{"compound": "SnBeAg2Te4", "space_group": "I-42m", "method": "r2SCAN", "volume [Å³ per atom]": 30.4}